First-principles data

formula & symmetry & system & method & remark & result & expt. \\
\hline
Rb2CaHfSe4 & C2/m & +2.4% uniaxial strain along [100] & GGA-PBEsol & - & d$_{max}$ from Rb to its first coordination shell 3.455 Å; mean transverse strain ε$_{trans}$ -0.579 % & - \\
ordered Ga$_{0.5}$Al$_{0.5}$N & Pmc2$_1$ & - & GGA-PBE & without LO-TO splitting & maximum zone-center phonon frequency (no LO-TO splitting) 698 cm-1 & - \\
In$_5$Y$_3$N$_8$ & Cmm2 & +2.4% biaxial strain parallel to (001), zero out-of-plane strain & HSE06@PBE & - & theoretical E$_g$ (direct) 1.666 eV & - \\
AlGa$_6$N$_7$ & C2/m & - & r2SCAN+rVV10 & - & theoretical E$_g$ (direct) 1.804 eV & - \\
CrTi$_6$C$_4$Nb & P$\bar{6}$m2 & - & GGA-PBEsol & doubtful: the run may have ended in a false, metastable or unconverged electronic or spin state & net spin moment 0.0 μB/atom & - \\
Ta & Im$\bar{3}$m & - & MS2 & - & bulk modulus 212 GPa & bulk modulus = 200 GPa (300 K) \\
MoHfTe$_4$ & Pmn2$_1$ & - & r2SCAN+rVV10 & - & density of states N(E) averaged over approximately E$_F$ ± 0.4 eV 0.494 states/eV per atom & - \\
CdZnAsCl & P$\bar{6}$m2 & - & GGA-PBEsol & - & density of states N(E) averaged over approximately E$_F$ ± 0.2 eV 0.240 states/eV per atom; average v$_F$ 4.059 10⁵ m/s & - \\